formula  space group  case  functional  remark  result
Na₂HgGeO₄  Pmn2₁  point defect Hᵢ  a hydrogen-like model (on r2SCAN's band mass)  a hydrogen-like estimate  defect's deepest level by DD-RSH-CAM, from the nearer band edge 0.07 eV; interstitial hydrogen's donor level below the conduction-band bottom, by DD-RSH-CAM 0.07 eV
Mg3ZnO4  Cm  O vacancy  the study of a defect in DD-RSH-CAM (with r2SCAN's lattice and size correction)  -  defect's deepest level by DD-RSH-CAM, from the nearer band edge 2.57 eV; anion vacancy's donor level below the conduction-band bottom, by DD-RSH-CAM 2.42 eV